| Compound | Space group | System | Theory | Result |
|---|---|---|---|---|
| Sr₂Zn₂O₂TeSe | P3m1, trigonal | at 300 K | r2SCAN | phonon frequency below which 50% of the heat is carried for a grain size of 100 nm 66 cm-1; phonon frequency below which 90% of the heat is carried for a grain size of 100 nm 141 cm-1 |
| MgAlON | Pca21 | - | r2SCAN | formation energy relative to the convex hull 85 meV/atom; cohesive energy per atom 5.45 eV per atom; density 3.04 g/cc |